Simulation summary

rev-vdW-DF2 gives SiFN(CH3)2* dissociation to SiN(CH3)2* + F* on the CoSi2(110) surface exposing both Co and Si (remark: this method missed its lab check; the surface itself rearranges) an E_TS − E_IS, with the adsorbed reactant as initial state of 0.76 eV.